Simulation summary

Q: What does r²SCAN give for an O atom (neighbours Ga at 1.79 Å (which has 3 O), In at 2.14 Å (5 O), In at 2.25 Å (6 O); 1.99 Å from the defect) at an O vacancy (charge +2; the missing O was bonded to 1 In and 2 Ga; nearest metals Ga at 2.2 Å, In at 2.5 Å, Ga at 2.7 Å, Ga at 3.2 Å and In at 3.7 Å) in amorphous phase of InGaZnO$_4$ (3 K/ps quench) (remark: not checked against measurements; a learned potential made the glass; includes a lasting rearrangement of the glass; without the cell's charged background, about 0.2 eV higher per unit of positive charge; with the core hole its sign may differ)?
A: The O 1s BE shift (initial state only) vs. mean O BE of the defect-free film is 0.45 eV and the ΔE$_B$(O 1s, initial state) with respect to the same site in the defect-free cell is 1.02 eV.